| formula | symmetry | case | functional | mean atomic volume [Å³/atom] |
|---|---|---|---|---|
| Rh2NiCu5 | C2/m, #12 | - | PET-OMat-S (machine-learned potential) | 13 |
| ordered Ta0.5Nb0.5C | P2/m, #10 | P4/mmm ordering | DFT (r2SCAN) | 11 |
| TaIr3Al2 | P4/mmm, #123 | pressure: 10 GPa | HSE12s+SOC | 14 |
| ordered Hg0.5Mg0.5Se0.25Te0.75 | P3m1, #156 | - | DFT (r2SCAN) | 33 |